P diffusion along the coincidence interface of Cu(111) with β-Si3N4(0001), matched at 9:1 surface cells, rotated by 0°, Si3N4 strained by -0.3% and -0.3%
functional: RPBE
remark: the same calculation in r2SCAN missed its lab check; an idealized interface
migration barrier of the pair of substitutional P and a vacancy on Cu sites (along [-101]): 0.89 eV
migration barrier of the pair of substitutional P and a vacancy on Cu sites (along [1-21]): 0.89 eV